Q: What does AM05 give for rhombohedral Be1 S3 Te2 Zn4 (R3m) (remark: doubtful: it includes the strain energy of another functional's geometry)?
A: The ΔE_f is -0.51 eV/atom.

Task: estimate the SCAN result for tetragonal K1 Li1 S1 Te4 (I-4).
Answer: ΔE_f -0.21 eV/atom

Q: What does PBEsol give for tetragonal ordered Hf0.5Zr0.25Ti0.25N (P4mm)?
A: The ΔE_f is -1.87 eV/atom.

Task: estimate the RPA@r2SCAN result for cubic Ir1 Sn2 (Fm-3m).
Answer: ΔE_f -0.31 eV/atom

Q: What does r²SCAN give for triclinic ordered Cs1.5Rb0.5PdTe0.5Se1.5 (P1)?
A: The ΔE_f is -1.03 eV/atom.

Task: estimate the optB86b-vdW result for PtN2 (Pa-3) (remark: doubtful: it includes the strain energy of another functional's geometry).
Answer: ΔE_f 0.25 eV/atom

Q: What does r2SCAN+rVV10+SOC give for CaTlSCl (R3m)?
A: The ΔE_f is -1.82 eV/atom.

Task: estimate the HSE06 result for tetragonal Ga2 La1 Pd1 Si1 (I4mm).
Answer: ΔE_f -0.87 eV/atom